Computed values

1. amorphous ternary oxide containing indium and gallium in a mole ratio of 1 to 5, Ga atom (bonded to 5 O; 3.71 Å from the defect) at an O vacancy holding two H (charge 0; as two H on metals; the missing O was bonded to 1 In and 2 Ga; nearest metals Ga at 2.0 Å, In at 2.0 Å, Ga at 2.4 Å, Ga at 3.0 Å and Ga at 3.2 Å): r2SCAN meta-GGA (remark: not checked against measurements; a learned potential made the glass; with the core hole its sign may differ) initial-state Ga 1s binding-energy shift (relative to its element's mean in the defect-free film) 0.09 eV, initial-state Ga 1s binding-energy shift (relative to the same atom without the defect) -0.15 eV
2. amorphous indium gallium zinc oxide with an atomic ratio of In:Ga:Zn = 1:4:1, Ga atom (bonded to 4 O; 4.00 Å from the defect) at an O vacancy holding one H (charge +1; as H on metal; the missing O was bonded to 1 In, 1 Ga and 2 Zn; nearest metals Zn at 1.9 Å, Zn at 1.9 Å, In at 2.2 Å, Ga at 2.5 Å and Ga at 3.6 Å): r2SCAN meta-GGA (remark: not checked against measurements; a learned potential made the glass; without the cell's charged background, about 0.2 eV higher per unit of positive charge; with the core hole its sign may differ) initial-state Ga 1s binding-energy shift (relative to its element's mean in the defect-free film) 0.55 eV, initial-state Ga 1s binding-energy shift (relative to the same atom without the defect) 0.40 eV
3. Ga2O3 in the amorphous phase, Ga atom (bonded to 4 O; to 5 O without the defect; 3.28 Å from the defect) at an O vacancy holding two H (charge +2; as one H on metal and a hydroxyl; the missing O was bonded to 3 Ga; nearest metals Ga at 1.8 Å, Ga at 1.8 Å, Ga at 2.3 Å, Ga at 2.9 Å and Ga at 3.3 Å): r2SCAN meta-GGA (remark: not checked against measurements; a learned potential made the glass; without the cell's charged background, about 0.2 eV higher per unit of positive charge; with the core hole its sign may differ) initial-state Ga 1s binding-energy shift (relative to its element's mean in the defect-free film) 0.18 eV, initial-state Ga 1s binding-energy shift (relative to the same atom without the defect) 0.29 eV